Formula & Symmetry & Case & Functional & Remark & Result \\
\hline
lacunar spinel GeSe$_8$V$_4$(001) slab & No. 216 & 10.0 Å film & r2SCAN meta-GGA & doubtful: the result may owe much to the strain of another method's geometry & largest spin moment on one atom 1.519 μB \\
D022 TaAl3 & I4/mmm & Hg substituting for Al (site 1 of 2), 1 in 27 & HSE06 hybrid DFT & - & substitution energy 1.48 eV \\